First-principles data

formula & space group & functional & remark & E$_{form}$ [eV/atom] \\
\hline
Al$_{5}$As$_{4}$GaP$_{2}$ & C2 & r2SCAN meta-GGA & - & -0.25 \\
AgAlO$_{8}$Se$_{2}$ & C2/m & DFT (PBEsol) & - & -1.10 \\
GaHfSiZr$_{3}$ & C2 & DFT (PBEsol) & - & -0.66 \\
Co5Ag3 & Cmmm & HSE06 hybrid DFT & doubtful: it includes the strain energy of another functional's geometry & 0.18 \\
Co2Pd3Pt5Cu6 & P1 & HSE06 hybrid DFT & doubtful: it includes the strain energy of another functional's geometry & -0.17 \\
B$_{3}$CNb$_{8}$ & C2/m & MACE-MPA-0 (machine-learned potential) & - & -0.37 \\
SrPbZr2Se6 & Pmn21 & r2SCAN meta-GGA & - & -1.53 \\
AuLa$_{2}$Ni$_{2}$ & Cmmm & PET-OMat-S (machine-learned potential) & - & -0.55 \\